Calculated properties

At the r2SCAN+rVV10 level, ordered Sn0.5Si0.125Ge0.375O2 (Imm2) (remark: doubtful: the cell and its end members may not have kept one structure) shows a mixing energy relative to SnGeO4 and SnSiO4 in the Immm structure of 4.832 meV per atom.